DFT results

r²SCAN+rVV10 run on ordered HgSn0.5Si0.5As2 (I-4), Si/Sn site exchange, charge: 0 finished: defect formation energy E_form of a closely spaced antisite pair = 0.20 eV